PBEsol against the same mixture relaxed again gives C15 LaRu2 (compare: mixture) a PBEsol energy relative to the mixture of competing phases of 14 meV/atom.
DFT-r2SCAN predicts that a (1 1 4)-oriented surface of NiZnAl4 in #140 (no spin) has an E_vac − E_F of 4.37 eV.
DFT-r2SCAN predicts that YHf3N4 in #194 has a shear modulus μ of 161 GPa and a Young's modulus E of 396 GPa.
r²SCAN+rVV10 predicts that CsIn5S8 in #12 has a formation energy per atom of -0.92 eV atom⁻¹.
r²SCAN+U gives a neutral V_Fe center in CaFeO(AsO4) in #2 (Fe-rich) a defect formation enthalpy ΔH_f of 6.61 eV.
DFT-PBEsol predicts that a (1 0 0)-oriented surface of ordered Hf0.5Ti2.5C2 in #12 has an E_vac − E_F of 3.67 eV.
r²SCAN+D4 gives Zr5As2Te4 in #166 a shear modulus μ of 31 GPa and a Young's modulus E of 78 GPa.
r²SCAN+rVV10 predicts that a (01-15)-oriented surface of Al2Hf5N3 in #166 has an E_vac − E_F of 3.75 eV.